Simulation summary

According to HSE, cubic Sr4Bi6O19 (space group I23) has a net moment of 0.00 μB per atom. According to r²SCAN, Hf5As4 (space group P-3m1) has a shear modulus of 71 GPa and a Young's modulus of 179 GPa. At the the study of doping limits (r2SCAN+rVV10, against HSE06's band edges) level, wurtzite GeSi shows a p-type doping limit above the valence-band top of -1.65 eV and a n-type doping limit below the conduction-band bottom of -0.50 eV. According to r²SCAN, tetragonal Zr2OsPd2Cd2 (space group I4/mmm) has a bulk modulus of 119 GPa. At the r2SCAN+rVV10 level, monoclinic RbNaTeO3 (space group P2_1/c) shows a net moment of 0.00 μB per atom. At the r2SCAN+rVV10, against HSE06's band edges level, hydrogen at an interstitial site in half-Heusler TiPtGe (space group F-43m) shows a defect's donor level, below the conduction-band bottom of 0.68 eV, a defect's acceptor level, above the valence-band top of 0.97 eV, a defect's deepest level, from the nearer band edge of 0.68 eV and a formation energy of interstitial H⁺ at the valence-band top of 1.09 eV. At the r2SCAN+rVV10 level, monoclinic MgInAlAs2Te (space group Cc) shows a density of 4.44 g/cm³ and a cohesive energy of 3.40 eV/atom. At the r2SCAN, against HSE06's band edges level, lithium at an interstitial site in tetragonal Zr3SiO8 (space group I-42m) shows a defect's donor level, below the conduction-band bottom of 0.75 eV and a defect's deepest level, from the nearer band edge of 0.75 eV. At the r²SCAN level, SrRuO3 (space group C2/c) shows a mean surface energy of the equilibrium shape of 1.19 J/m², a share of the equilibrium shape on its main form of face of 18 %, a flatness of the equilibrium shape of 1, an elongation of the equilibrium shape of 1.16, a sphericity of the equilibrium shape of 0.96 and a formation energy of a 5 nm particle of -1.921 eV per atom. According to r²SCAN, a dilute Cu impurity in orthorhombic Ti5NbN4 (space group Pmmm) has a heat of solution of Cu of 2.54 eV, a heat of solution of Cu at saturation of 2.57 eV, a change of volume by one atom of Cu of -0.8 Å³ and an excess of the heat at saturation over that from the element of 0.03 eV. At the GGA-PBEsol level, orthorhombic ZrIrSi (space group Pnma) shows a density of 10.93 g/cm³, an energy above competing phases of -119 meV/atom and a states at Fermi level of 0.61 per eV per atom. At the r²SCAN level, rhombohedral Co4AlSi3 (space group R3) (remark: the magnetic order is undecided) shows a net moment of 0.00 μB per atom. At the r2SCAN+rVV10 level, rhombohedral LiSnP (space group R3m) shows a density of 3.87 g/cm³, an energy above competing phases of 59 meV/atom and a cohesive energy of 3.24 eV/atom. At the r²SCAN level, triclinic Be8Ge8BiP15 (space group P1) shows a shear modulus of 67 GPa and a Young's modulus of 160 GPa. According to r²SCAN, hexagonal Ca2CuAsTe (space group P6_3/mmc) has an electronic permittivity by r2SCAN of 9.31. According to r²SCAN, NiAs-type titanium monoantimonide (spin polarisation off) has a density of 6.40 g/cm³, a cohesive energy of 4.18 eV/atom and a states at Fermi level of 0.83 per eV per atom.